DFT results

| Formula | Symmetry | System | Method | Remark | Result |
|---|---|---|---|---|---|
| As₂Bi₂HgZn | Pm | - | HSE06 | - | E_form 0.10 eV/atom |
| LiNbO₆Sc₂ | R3 | - | vdW-DF2 | doubtful | harmonic average of the effective mass of holes over crystal directions 5.210 m_e |
| AuInSc₂ | P4/mmm | under 1 GPa | revTPSS | - | cell volume per atom 20.2 Å³ per atom |
| YLu3Co4 | Cm | - | PBEsol | - | cell volume per atom 18.1 Å³ per atom |
| Pd₅PtTa₄ | Cmmm | - | r2SCAN | - | lattice parameter a 4.000 angstrom; cell length b 19.90 angstrom; lattice parameter c 3.989 angstrom; density 15.18 g cm⁻³; ⟨d_NN⟩ 2.785 angstrom |
| NbZn₃Zr₂ | P4/mmm | - | PBEsol | - | electronic density of states near the Fermi level (within about 0.4 eV) 0.633 states/eV per atom; largest normal-mode wavenumber at the simulation cell's Brillouin-zone center 233.5 cm-1 |
| Ge₆PbSi | I4̄ | ε_biax = +2% in the (001) plane | GFN1-xTB (tight binding) | - | minimum optical phonon frequency ω_min at the Γ point (imaginary modes negative) 52.30 cm-1 |
| AlGaSb2O8 | P2 | +1% biaxial strain in the (001) plane | r2SCAN+rVV10 | - | energy relative to the unstrained structure 2.502 meV per atom; mean in-plane stress σ_∥ (positive = tensile) 3.858 GPa |
| CaO₄Te | P2/c | - | AM05 | - | harmonic average of the effective mass of holes over crystal directions 2.951 m_e |
| LaAlSeS | Pm | -1.6% biaxial strain in the (001) plane | PET-OMAD-S (machine-learned potential) | - | energy relative to the unstrained structure 4.095 meV per atom; mean in-plane stress σ_∥ (positive = tensile) -1.795 GPa |
| Al₂In₄NSb₅ | Pm | - | PBEsol | - | cell volume per atom 28.8 Å³ per atom |
| AgPd₃Zr₂ | P4mm | - | HSEsol | - | cell volume per atom 17.0 Å³ per atom |